Simulation summary

r2SCAN predicts that GdC6N9 (space group No. 63) has an effective electron mass in the a direction of 37 m0.
r²SCAN+U+rVV10 gives MnCaBr4 (space group No. 12) a conduction-band effective mass along b of 0.65 m0.
r²SCAN+rVV10 gives TaOBr2 (space group No. 12) a conduction-band effective mass along b of 0.42 m0, an effective mass m_n* for electrons 7° away from the c axis of 1.2 m0 and an effective electron mass at 7° to the a* axis of 5.5 m0.
r²SCAN+rVV10 predicts that orthorhombic cesium calcium iodide has a conduction-band effective mass along b of 0.58 m0, an effective electron mass in the a direction of 1.1 m0 and a m_e* along c of 1.1 m0.
r2SCAN predicts that FrBiO3 (space group R-3) has a m_e* in the ab plane of 0.39 m0 and a m_e* along c of 0.76 m0.
r2SCAN predicts that palladium(II) fluoride (space group No. 152) has a m_e* in the ab plane of 7.7 m0 and a m_e* along c of 1.5 m0.
r²SCAN+rVV10 gives ThP2S6 (space group P42/m) a m_e* in the ab plane of 3.1 m0 and a m_e* along c of 1.6 m0.
r2SCAN gives sodium peroxide (space group No. 189) a m_e* in the ab plane of 1.3 m0 and a m_e* along c of 0.40 m0.
r2SCAN predicts that Na2AsS3 (space group C2/m) has a conduction-band effective mass along b of 0.67 m0, an electron mass 13° off the [101] direction of 0.84 m0 and an electron mass 6° off the [10−1] direction of 2.9 m0.
r2SCAN predicts that AgYSrSe2S (space group No. 63) has an effective electron mass in the a direction of 0.42 m0, a conduction-band effective mass along b of 0.80 m0 and a m_e* along c of 1.1 m0.
r²SCAN+rVV10 predicts that K4InBr4Cl (space group I4/m) has a m_e* along c of 0.24 m0.
r²SCAN+rVV10 predicts that PtTeCl2 (space group No. 11) has a conduction-band effective mass along b of 0.29 m0, an electron mass 13° off the [10−1] direction of 0.49 m0 and an electron mass 10° off the [101] direction of 1.8 m0.
r²SCAN+rVV10 gives C15H18N2O2S (space group P-1) an electron effective mass m_e* at 13° from a of 10 m0 and a conduction-band effective mass 13° off the ac-plane normal of 38 m0.
r²SCAN+rVV10 gives CeNaCsS3 (space group No. 11) a conduction-band effective mass along b of 38 m0.
r²SCAN+rVV10 gives ZnBiO2F (space group No. 11) a conduction-band effective mass along b of 0.62 m0, an effective mass m_n* for electrons 20° away from the c axis of 0.63 m0 and an effective electron mass at 20° to the a* axis of 1.5 m0.
r2SCAN predicts that Ga3AsS3 (space group Cm) has a conduction-band effective mass along b of 0.16 m0, a m_e* along c of 0.17 m0 and an effective electron mass along a* of 0.39 m0.
r2SCAN predicts that BiSrBaSbO6 (space group No. 2) has an electron mass 13° off the [110] direction of 0.38 m0 and an electron mass transverse to that direction of 0.44 m0.
r²SCAN+rVV10 predicts that C12H9MnO3S (space group P21/m) has a conduction-band effective mass along b of 1.3 m0, an electron effective mass m_e* at 20° from a of 4.4 m0 and an electron mass 8° off the [101] direction of 6.9 m0.
r2SCAN gives ZrCaRbF7 (space group No. 63) a m_e* along c of 8.2 m0, a conduction-band effective mass along b of 22 m0 and an effective electron mass in the a direction of 41 m0.
r2SCAN gives YBSe3 (space group No. 14) a conduction-band effective mass at 6° from the normal to the (001) plane of 0.61 m0, an electron effective mass m_e* at 6° from a of 0.98 m0 and a conduction-band effective mass along b of 2.0 m0.
r2SCAN predicts that HgBaP2O7 (space group No. 2) has an effective electron mass at 4° to the a* axis of 0.40 m0, an electron effective mass at 4° from the b axis of 0.70 m0 and an effective mass of electrons along the ab-plane normal of 1.6 m0.
r²SCAN+rVV10 gives HgGeBr2 (space group No. 160) a m_e* in the ab plane of 0.28 m0 and a m_e* along c of 0.66 m0.
r2SCAN predicts that K2BaGeO4 (space group I-4) has a m_e* in the ab plane of 0.46 m0 and a m_e* along c of 0.43 m0.
r2SCAN gives Cu2BaS2 (space group No. 139) a m_e* in the ab plane of 0.23 m0 and a m_e* along c of 2.9 m0.
r²SCAN+rVV10 predicts that InMg2LiTe4 (space group No. 121) has a m_e* in the ab plane of 0.53 m0 and a m_e* along c of 0.72 m0.
r²SCAN+rVV10 predicts that Ga2CaI8 (space group No. 12) has an effective electron mass along a* of 0.39 m0, a conduction-band effective mass along b of 0.78 m0 and a m_e* along c of 1.6 m0.
r2SCAN gives AuSbOS (space group P21) an effective electron mass at 6° to the a* axis of 0.46 m0, a conduction-band effective mass along b of 1.1 m0 and an effective mass m_n* for electrons 6° away from the c axis of 1.7 m0.
r²SCAN+rVV10 gives Ag5AsSe4 (space group No. 1) an electron mass 20° off the [1−1−1] direction of 0.30 m0, an electron mass 7° off the [1−11] direction of 0.44 m0 and an electron mass 22° off the [110] direction of 0.76 m0.
r2SCAN gives FeSi4P4 (space group No. 1) an effective mass m_n* for electrons 24° away from the c axis of 0.30 m0, an effective electron mass at 47° to the a* axis of 0.72 m0 and a conduction-band effective mass 23° off the ac-plane normal of 3.2 m0.
r2SCAN gives Na2Rb2SiO4 (space group No. 61) an effective electron mass in the a direction of 0.47 m0, a m_e* along c of 0.48 m0 and a conduction-band effective mass along b of 0.50 m0.
r2SCAN gives rhodium(III) phosphate (space group No. 74) a conduction-band effective mass along b of 0.39 m0, an effective electron mass in the a direction of 12 m0 and a m_e* along c of 17 m0.
r²SCAN+rVV10 predicts that Na3Ca2UTe6 (space group C2/m) has an electron effective mass m_e* at 3° from a of 3.0 m0, a conduction-band effective mass along b of 4.0 m0 and a conduction-band effective mass at 3° from the normal to the (001) plane of 8.9 m0.